Relaxed structures from a DFT study of interstitial Li at the threading edge (a-type) dislocation in GaN (P63mc)

They can include metastable forms and reference structures, such as a clean host or a free molecule. Learned potentials proposed many of the starting structures, and made any amorphous part.

The defect in the dipole's cell (Ga340LiN340, charge -3), relaxed in r2SCAN:
681
Lattice="27.1075 0 -0.0001 1.6682 27.6389 -0.0003 0 0 10.3674" pbc="T T T"
Ga 19.443 0.136 0
Ga 16.064 0.304 0.007
Ga 12.657 0.532 0.006
Ga 9.269 0.702 0.003
Ga 17.822 2.926 0.001
Ga 14.469 3.086 0.004
Ga 11.058 3.306 0.003
Ga 7.598 3.468 0.002
Ga 19.521 5.629 -0.001
Ga 16.268 5.718 0
Ga 18.043 8.442 0.004
Ga 21.161 8.385 0
Ga 14.96 8.575 0.005
Ga 11.949 8.78 0.003
Ga 19.647 11.204 0.003
Ga 16.617 11.335 0.006
Ga 13.624 11.527 0.004
Ga 18.186 14.098 0.005
Ga 15.2 14.289 0.006
Ga 12.22 14.504 0.005
Ga 9.18 14.628 0
Ga 16.776 17.051 0.008
Ga 13.774 17.24 0.009
Ga 10.726 17.368 0.005
Ga 21.312 19.783 0.008
Ga 15.403 19.975 0.012
Ga 12.32 20.105 0.008
Ga 9.201 20.166 0.001
Ga 20.677 22.128 0.035
Ga 14.049 22.8 0.007
Ga 10.832 22.895 0.003
Ga 19.328 25.119 0.003
Ga 15.9 25.408 0.008
Ga 9.243 25.639 -0.001
Ga 12.552 25.575 0.004
N 24.154 19.458 1.807
N 25.194 22.578 1.825
N 24.291 8.41 1.946
N 27.404 8.526 1.943
N 3.338 8.74 1.937
N 11.936 8.801 1.942
N 6.165 9.147 1.894
N 9.12 9.189 1.891
N 19.647 11.206 1.944
N 22.706 11.174 1.937
N 16.619 11.347 1.95
N 25.759 11.258 1.932
N 1.661 11.456 1.932
N 13.627 11.546 1.947
N 4.592 11.771 1.922
N 10.695 11.822 1.929
N 7.639 11.918 1.921
N 21.185 13.956 1.93
N 24.215 13.984 1.915
N 18.187 14.104 1.944
N 27.215 14.171 1.918
N 15.205 14.307 1.948
N 3.068 14.455 1.924
N 12.23 14.523 1.943
N 6.105 14.62 1.93
N 9.185 14.64 1.936
N 22.694 16.677 1.884
N 19.739 16.838 1.927
N 25.698 16.856 1.891
N 16.771 17.066 1.949
N 1.539 17.166 1.909
N 4.571 17.339 1.926
N 13.775 17.257 1.949
N 7.648 17.408 1.938
N 10.73 17.379 1.945
N 18.408 19.807 1.94
N 27.057 19.882 1.873
N 2.987 20.052 1.914
N 6.083 20.149 1.935
N 9.203 20.169 1.946
N 28.314 22.699 1.909
N 4.408 22.836 1.933
N 7.62 22.904 1.947
N 26.322 25.267 1.938
N 2.6 25.432 1.939
N 19.442 0.13 1.971
N 22.793 0.147 1.959
N 16.047 0.298 1.973
N 26.224 0.34 1.952
N 2.52 0.519 1.956
N 12.647 0.511 1.971
N 5.91 0.686 1.966
N 9.264 0.688 1.972
N 17.818 2.914 1.967
N 21.123 2.865 1.962
N 24.443 2.913 1.959
N 0.72 3.069 1.958
N 14.46 3.07 1.97
N 4.137 3.261 1.966
N 11.052 3.28 1.973
N 7.597 3.462 1.983
N 19.517 5.625 1.961
N 22.763 5.615 1.957
N 16.259 5.713 1.965
N 26.036 5.685 1.957
N 2.261 5.844 1.961
N 12.947 5.881 1.969
N 5.681 6.112 1.975
N 9.532 6.159 1.978
N 18.038 8.447 1.954
N 21.159 8.385 1.95
N 14.951 8.589 1.954
N 21.339 19.61 2.026
N 15.389 19.989 1.953
N 12.314 20.113 1.952
N 17.258 22.639 1.956
N 14.039 22.798 1.961
N 10.829 22.891 1.956
N 22.786 24.959 1.965
N 19.281 25.159 1.972
N 15.878 25.393 1.97
N 5.94 25.577 1.951
N 9.242 25.627 1.961
N 12.542 25.562 1.966
N 20.577 22.375 2.085
Li 24.094 21.207 2.429
Ga 22.751 18.486 2.532
Ga 25.66 18.709 2.516
Ga 26.733 21.708 2.517
Ga 24.647 24.23 2.542
Ga 28.045 24.503 2.548
Ga 19.465 1.978 2.593
Ga 22.784 1.99 2.587
Ga 16.11 2.131 2.598
Ga 26.165 2.159 2.587
Ga 2.462 2.347 2.591
Ga 12.717 2.344 2.601
Ga 5.894 2.536 2.598
Ga 9.297 2.54 2.601
Ga 21.136 4.704 2.592
Ga 17.87 4.755 2.595
Ga 24.411 4.751 2.589
Ga 0.628 4.895 2.591
Ga 14.565 4.903 2.597
Ga 4.021 5.088 2.598
Ga 11.179 5.112 2.602
Ga 7.588 5.319 2.638
Ga 19.581 7.467 2.596
Ga 22.733 7.456 2.592
Ga 25.885 7.524 2.591
Ga 16.447 7.553 2.599
Ga 1.901 7.664 2.593
Ga 13.353 7.703 2.6
Ga 4.933 7.871 2.596
Ga 10.348 7.912 2.598
Ga 21.17 10.227 2.593
Ga 18.095 10.29 2.599
Ga 24.255 10.252 2.588
Ga 15.061 10.436 2.6
Ga 27.32 10.368 2.587
Ga 3.228 10.579 2.587
Ga 12.066 10.641 2.595
Ga 6.148 10.941 2.591
Ga 9.147 10.973 2.592
Ga 19.654 13.043 2.594
Ga 22.709 13.011 2.582
Ga 25.758 13.097 2.576
Ga 16.644 13.195 2.598
Ga 1.659 13.298 2.579
Ga 13.656 13.393 2.597
Ga 4.622 13.587 2.586
Ga 10.681 13.633 2.597
Ga 7.648 13.717 2.592
Ga 21.189 15.784 2.584
Ga 24.232 15.817 2.554
Ga 18.204 15.949 2.596
Ga 27.234 16.011 2.563
Ga 15.226 16.156 2.6
Ga 3.089 16.288 2.574
Ga 6.119 16.44 2.587
Ga 12.226 16.352 2.599
Ga 9.182 16.46 2.594
Ga 19.812 18.665 2.593
Ga 16.859 18.916 2.6
Ga 1.492 19.011 2.55
Ga 13.827 19.095 2.601
Ga 4.546 19.17 2.575
Ga 7.644 19.237 2.588
Ga 10.748 19.21 2.596
Ga 18.796 21.613 2.598
Ga 15.613 21.814 2.598
Ga 2.822 21.878 2.559
Ga 12.416 21.944 2.595
Ga 6.022 21.98 2.578
Ga 9.22 22.002 2.589
Ga 20.944 24.175 2.615
Ga 17.523 24.44 2.603
Ga 14.176 24.624 2.596
Ga 4.294 24.661 2.571
Ga 7.598 24.737 2.584
Ga 10.879 24.725 2.592
Ga 22.788 26.83 2.582
Ga 19.377 26.985 2.596
Ga 26.217 27.06 2.579
Ga 2.517 27.25 2.579
Ga 15.973 27.216 2.6
Ga 5.909 27.412 2.585
Ga 12.593 27.399 2.596
Ga 9.254 27.468 2.592
Ga 7.654 8.435 2.721
Ga 21.67 21.153 3.258
N 23.533 21.315 4.256
N 26.167 2.191 4.549
N 24.413 4.771 4.548
N 0.625 4.918 4.549
N 16.453 7.546 4.545
N 19.582 7.464 4.544
N 22.733 7.455 4.541
N 25.881 7.522 4.537
N 1.886 7.657 4.532
N 13.372 7.689 4.54
N 4.903 7.849 4.525
N 10.385 7.885 4.526
N 7.659 8.147 4.515
N 21.168 10.209 4.536
N 24.261 10.235 4.53
N 18.088 10.269 4.541
N 27.329 10.35 4.528
N 15.051 10.41 4.541
N 3.24 10.559 4.526
N 12.056 10.618 4.535
N 6.165 10.896 4.508
N 9.134 10.932 4.509
N 19.64 13.011 4.532
N 22.711 12.983 4.521
N 25.773 13.073 4.515
N 16.62 13.157 4.539
N 1.677 13.277 4.519
N 13.633 13.363 4.54
N 4.642 13.559 4.518
N 10.664 13.606 4.528
N 7.65 13.693 4.52
N 21.17 15.742 4.516
N 24.231 15.786 4.489
N 18.165 15.895 4.533
N 27.239 15.997 4.501
N 15.195 16.119 4.542
N 3.104 16.263 4.513
N 12.205 16.327 4.538
N 6.126 16.421 4.524
N 9.175 16.441 4.532
N 22.652 18.45 4.459
N 19.706 18.586 4.512
N 25.632 18.699 4.455
N 16.802 18.873 4.54
N 1.493 18.986 4.494
N 13.798 19.072 4.545
N 4.548 19.157 4.52
N 7.64 19.227 4.533
N 10.734 19.196 4.541
N 18.693 21.586 4.546
N 26.693 21.692 4.484
N 2.808 21.88 4.517
N 6.017 21.983 4.534
N 9.213 22.003 4.544
N 24.608 24.329 4.513
N 28.047 24.534 4.518
N 4.296 24.682 4.535
N 7.598 24.753 4.546
N 26.215 27.094 4.545
N 2.522 27.287 4.542
N 19.46 2.014 4.559
N 22.79 2.023 4.553
N 16.106 2.164 4.561
N 2.465 2.383 4.554
N 12.713 2.379 4.565
N 5.896 2.562 4.567
N 9.294 2.565 4.571
N 21.138 4.722 4.551
N 17.87 4.774 4.555
N 14.569 4.924 4.557
N 4.02 5.117 4.56
N 11.182 5.138 4.565
N 7.593 5.33 4.595
N 15.571 21.811 4.554
N 12.398 21.944 4.551
N 20.967 24.193 4.582
N 17.514 24.474 4.569
N 14.166 24.647 4.56
N 10.874 24.741 4.554
N 22.778 26.885 4.559
N 19.372 27.022 4.565
N 15.965 27.256 4.563
N 5.913 27.44 4.551
N 12.587 27.428 4.562
N 9.254 27.491 4.558
Ga 24.019 19.631 5.017
Ga 24.854 22.441 5.004
Ga 25.655 16.904 5.132
Ga 26.98 19.869 5.117
Ga 28.216 22.689 5.129
Ga 19.438 0.143 5.182
Ga 22.788 0.154 5.173
Ga 16.059 0.312 5.192
Ga 26.204 0.347 5.174
Ga 2.509 0.541 5.176
Ga 12.655 0.533 5.191
Ga 5.907 0.701 5.182
Ga 9.268 0.702 5.187
Ga 17.82 2.928 5.185
Ga 21.125 2.873 5.181
Ga 24.441 2.928 5.177
Ga 0.71 3.088 5.179
Ga 14.467 3.089 5.187
Ga 4.131 3.289 5.181
Ga 11.057 3.306 5.186
Ga 7.597 3.467 5.186
Ga 19.521 5.629 5.183
Ga 22.763 5.621 5.18
Ga 16.267 5.718 5.184
Ga 26.03 5.696 5.177
Ga 2.249 5.856 5.175
Ga 12.958 5.888 5.179
Ga 5.68 6.135 5.173
Ga 9.531 6.187 5.174
Ga 18.042 8.44 5.188
Ga 21.161 8.383 5.184
Ga 24.289 8.409 5.18
Ga 27.397 8.521 5.18
Ga 14.959 8.574 5.189
Ga 3.328 8.725 5.181
Ga 11.949 8.78 5.187
Ga 6.197 9.094 5.165
Ga 9.095 9.135 5.163
Ga 19.645 11.199 5.187
Ga 22.708 11.173 5.18
Ga 16.614 11.331 5.19
Ga 25.762 11.257 5.176
Ga 1.663 11.449 5.175
Ga 13.623 11.526 5.188
Ga 4.609 11.749 5.175
Ga 10.679 11.797 5.182
Ga 7.64 11.897 5.178
Ga 21.184 13.955 5.181
Ga 24.216 13.995 5.166
Ga 18.178 14.085 5.19
Ga 27.212 14.181 5.164
Ga 15.196 14.287 5.19
Ga 3.076 14.443 5.17
Ga 12.218 14.504 5.189
Ga 6.108 14.609 5.178
Ga 9.179 14.628 5.184
Ga 22.689 16.712 5.171
Ga 19.723 16.814 5.2
Ga 16.766 17.044 5.191
Ga 1.524 17.16 5.153
Ga 13.769 17.24 5.193
Ga 4.563 17.331 5.171
Ga 7.642 17.401 5.181
Ga 10.724 17.368 5.189
Ga 21.233 19.522 5.229
Ga 18.391 19.775 5.204
Ga 2.947 20.045 5.156
Ga 15.388 19.975 5.197
Ga 6.065 20.146 5.175
Ga 12.313 20.105 5.193
Ga 9.197 20.166 5.185
Ga 20.485 22.261 5.248
Ga 17.254 22.633 5.214
Ga 4.371 22.839 5.163
Ga 14.042 22.801 5.193
Ga 7.607 22.909 5.178
Ga 10.828 22.896 5.187
Ga 22.761 24.973 5.177
Ga 19.313 25.152 5.22
Ga 26.267 25.231 5.15
Ga 2.57 25.441 5.161
Ga 15.896 25.409 5.195
Ga 5.928 25.59 5.173
Ga 9.241 25.638 5.183
Ga 12.549 25.575 5.189
N 24.101 19.554 6.967
N 24.997 22.482 6.996
N 22.789 0.137 7.144
N 26.214 0.322 7.136
N 2.516 0.516 7.139
N 21.125 2.864 7.145
N 24.442 2.909 7.143
N 0.716 3.062 7.143
N 4.135 3.26 7.149
N 19.518 5.625 7.145
N 22.764 5.614 7.141
N 16.259 5.714 7.149
N 26.036 5.684 7.141
N 2.259 5.843 7.145
N 18.038 8.447 7.138
N 21.16 8.386 7.134
N 24.291 8.411 7.13
N 27.403 8.527 7.128
N 14.95 8.588 7.138
N 3.336 8.741 7.121
N 11.935 8.801 7.126
N 6.164 9.147 7.078
N 9.12 9.189 7.075
N 19.647 11.207 7.129
N 22.706 11.176 7.121
N 16.617 11.344 7.133
N 25.758 11.261 7.116
N 1.657 11.461 7.115
N 13.626 11.545 7.13
N 4.591 11.773 7.106
N 10.694 11.822 7.112
N 7.637 11.918 7.105
N 21.186 13.96 7.113
N 24.213 13.991 7.1
N 18.182 14.097 7.128
N 27.206 14.185 7.101
N 15.202 14.304 7.132
N 3.064 14.458 7.107
N 12.228 14.522 7.126
N 6.102 14.621 7.113
N 9.183 14.64 7.12
N 22.703 16.7 7.089
N 19.72 16.828 7.127
N 25.669 16.886 7.064
N 16.762 17.062 7.131
N 1.528 17.17 7.093
N 4.564 17.341 7.11
N 13.769 17.256 7.133
N 7.644 17.409 7.122
N 10.726 17.379 7.129
N 21.276 19.552 7.071
N 18.384 19.806 7.134
N 27.027 19.878 7.055
N 15.376 19.986 7.137
N 2.969 20.053 7.097
N 6.074 20.149 7.118
N 12.308 20.113 7.136
N 9.198 20.169 7.13
N 20.416 22.447 7.096
N 28.268 22.696 7.081
N 4.39 22.833 7.115
N 14.031 22.798 7.146
N 7.612 22.903 7.131
N 10.824 22.891 7.14
N 26.297 25.217 7.115
N 2.591 25.424 7.122
N 5.936 25.575 7.134
N 9.24 25.626 7.144
N 12.539 25.562 7.15
N 19.439 0.135 7.153
N 16.041 0.31 7.157
N 12.645 0.513 7.155
N 5.909 0.685 7.15
N 9.263 0.688 7.156
N 17.818 2.917 7.151
N 14.458 3.074 7.153
N 11.051 3.28 7.156
N 7.596 3.462 7.166
N 12.946 5.882 7.153
N 5.679 6.112 7.159
N 9.531 6.159 7.161
N 17.243 22.629 7.157
N 22.779 24.954 7.153
N 19.265 25.191 7.178
N 15.873 25.395 7.154
Ga 27.215 16.029 7.743
Ga 22.656 18.534 7.727
Ga 25.631 18.715 7.696
Ga 1.476 19.012 7.738
Ga 26.72 21.694 7.694
Ga 2.801 21.878 7.74
Ga 24.614 24.25 7.729
Ga 28.044 24.5 7.742
Ga 19.465 1.98 7.777
Ga 22.784 1.984 7.771
Ga 16.107 2.137 7.783
Ga 26.16 2.148 7.771
Ga 2.46 2.344 7.775
Ga 12.716 2.345 7.784
Ga 5.893 2.535 7.782
Ga 9.297 2.54 7.785
Ga 21.138 4.704 7.776
Ga 24.411 4.749 7.773
Ga 17.871 4.757 7.779
Ga 0.626 4.891 7.774
Ga 14.564 4.905 7.781
Ga 4.02 5.088 7.782
Ga 11.179 5.113 7.785
Ga 7.588 5.319 7.822
Ga 19.581 7.468 7.78
Ga 22.733 7.456 7.776
Ga 25.885 7.523 7.775
Ga 16.447 7.554 7.783
Ga 1.899 7.664 7.777
Ga 13.352 7.703 7.784
Ga 4.931 7.872 7.78
Ga 10.347 7.912 7.782
Ga 21.17 10.228 7.777
Ga 18.096 10.291 7.783
Ga 24.255 10.253 7.772
Ga 15.059 10.434 7.784
Ga 27.319 10.37 7.771
Ga 3.225 10.581 7.771
Ga 12.065 10.641 7.779
Ga 6.146 10.941 7.774
Ga 9.145 10.973 7.776
Ga 19.655 13.046 7.778
Ga 22.708 13.014 7.767
Ga 25.755 13.101 7.761
Ga 16.641 13.191 7.783
Ga 1.652 13.306 7.761
Ga 13.653 13.392 7.781
Ga 4.619 13.589 7.77
Ga 10.679 13.633 7.78
Ga 7.645 13.718 7.776
Ga 21.186 15.793 7.767
Ga 24.226 15.822 7.75
Ga 18.193 15.943 7.786
Ga 15.22 16.154 7.783
Ga 3.08 16.291 7.758
Ga 6.114 16.441 7.77
Ga 12.222 16.351 7.783
Ga 9.178 16.46 7.778
Ga 19.813 18.695 7.793
Ga 16.848 18.914 7.787
Ga 13.82 19.094 7.785
Ga 4.535 19.172 7.759
Ga 7.638 19.238 7.772
Ga 10.743 19.209 7.78
Ga 23.824 21.211 7.804
Ga 18.859 21.609 7.787
Ga 15.61 21.812 7.784
Ga 12.411 21.944 7.779
Ga 6.012 21.98 7.76
Ga 9.215 22.002 7.772
Ga 20.934 24.091 7.796
Ga 17.526 24.433 7.78
Ga 14.175 24.623 7.779
Ga 4.29 24.659 7.756
Ga 7.596 24.736 7.768
Ga 10.877 24.725 7.775
Ga 22.773 26.826 7.769
Ga 19.372 26.997 7.787
Ga 26.206 27.035 7.758
Ga 2.515 27.245 7.762
Ga 15.973 27.216 7.783
Ga 5.907 27.41 7.769
Ga 12.593 27.399 7.78
Ga 9.253 27.468 7.775
Ga 7.653 8.435 7.904
N 25.67 18.677 9.615
N 23.76 21.302 9.621
N 26.776 21.691 9.641
N 19.461 2.009 9.743
N 22.789 2.02 9.736
N 16.108 2.159 9.747
N 26.168 2.193 9.731
N 2.466 2.384 9.737
N 12.714 2.378 9.748
N 21.138 4.721 9.735
N 17.871 4.773 9.739
N 24.412 4.771 9.732
N 0.625 4.919 9.732
N 14.57 4.923 9.742
N 4.02 5.118 9.743
N 11.183 5.138 9.749
N 16.454 7.547 9.729
N 19.583 7.465 9.728
N 22.732 7.456 9.724
N 25.88 7.522 9.72
N 1.886 7.657 9.716
N 13.373 7.689 9.723
N 4.904 7.849 9.708
N 10.386 7.885 9.71
N 7.66 8.147 9.698
N 21.169 10.212 9.72
N 24.26 10.237 9.714
N 18.09 10.272 9.725
N 15.053 10.412 9.726
N 27.328 10.351 9.711
N 3.24 10.558 9.709
N 12.058 10.618 9.719
N 6.166 10.896 9.692
N 9.135 10.932 9.692
N 19.645 13.019 9.717
N 22.711 12.989 9.705
N 25.769 13.078 9.699
N 16.627 13.164 9.724
N 1.679 13.274 9.701
N 13.636 13.364 9.724
N 4.643 13.558 9.701
N 10.666 13.606 9.712
N 7.651 13.693 9.703
N 21.179 15.755 9.695
N 24.23 15.804 9.68
N 18.182 15.913 9.722
N 27.246 15.99 9.679
N 15.202 16.123 9.726
N 3.109 16.26 9.696
N 12.209 16.328 9.722
N 6.129 16.421 9.707
N 9.177 16.441 9.715
N 22.642 18.527 9.653
N 19.795 18.649 9.73
N 16.825 18.878 9.728
N 1.509 18.982 9.677
N 13.808 19.073 9.73
N 4.555 19.156 9.702
N 7.645 19.226 9.716
N 10.739 19.196 9.725
N 18.747 21.612 9.745
N 15.58 21.81 9.742
N 2.834 21.88 9.694
N 12.402 21.944 9.735
N 6.026 21.983 9.716
N 9.217 22.003 9.727
N 24.63 24.33 9.689
N 17.515 24.477 9.749
N 28.058 24.537 9.706
N 14.169 24.647 9.744
N 4.302 24.684 9.719
N 10.876 24.741 9.738
N 7.601 24.754 9.73
N 22.778 26.873 9.744
N 26.219 27.097 9.721
N 2.525 27.29 9.725
N 15.967 27.255 9.748
N 5.915 27.442 9.734
N 12.588 27.428 9.746
N 9.255 27.492 9.741
N 5.897 2.562 9.75
N 9.295 2.565 9.755
N 7.594 5.33 9.779
N 20.986 24.11 9.782
N 19.382 27.01 9.756
Ga 6.198 9.094 10.348
Ga 9.096 9.135 10.347
Ga 27.216 14.177 10.347
Ga 22.684 16.761 10.332
Ga 25.671 16.897 10.329
Ga 1.529 17.157 10.337
Ga 24.088 19.569 10.319
Ga 27 19.868 10.302
Ga 2.958 20.046 10.341
Ga 25.026 22.482 10.319
Ga 28.259 22.693 10.328
Ga 4.386 22.84 10.348
Ga 26.277 25.243 10.349
Ga 2.578 25.447 10.349
Ga 22.789 0.15 10.355
Ga 26.206 0.35 10.357
Ga 2.511 0.543 10.361
Ga 5.908 0.702 10.366
Ga 21.125 2.871 10.364
Ga 24.44 2.927 10.361
Ga 0.711 3.09 10.362
Ga 4.132 3.29 10.365
Ga 22.762 5.621 10.364
Ga 26.029 5.696 10.36
Ga 2.249 5.856 10.358
Ga 12.96 5.887 10.363
Ga 5.68 6.135 10.356
Ga 9.532 6.187 10.357
Ga 24.288 8.411 10.364
Ga 27.396 8.522 10.363
Ga 3.328 8.725 10.365
Ga 22.708 11.177 10.364
Ga 25.76 11.261 10.359
Ga 1.664 11.448 10.358
Ga 4.61 11.749 10.358
Ga 10.68 11.797 10.366
Ga 7.64 11.897 10.361
Ga 21.189 13.969 10.364
Ga 24.213 14.006 10.35
Ga 3.077 14.441 10.353
Ga 6.109 14.608 10.361
Ga 19.748 16.858 10.361
Ga 4.566 17.331 10.354
Ga 7.645 17.401 10.365
Ga 18.429 19.796 10.366
Ga 6.071 20.146 10.358
Ga 17.278 22.633 10.365
Ga 7.613 22.909 10.361
Ga 22.776 24.949 10.355
Ga 5.932 25.592 10.358
